Co6 Ni1 Pt1 (No. 187), -0.8% [0001] uniaxial strain by GGA-PBEsol → lattice constant a 5.041 Å, lattice constant c 3.999 Å, density 11.46 g/cm³, mean distance to the nearest neighbour 2.440 Å, shortest distance from Pt to its first shell of neighbours 2.518 Å, longest distance from Pt to its first shell of neighbours 2.521 Å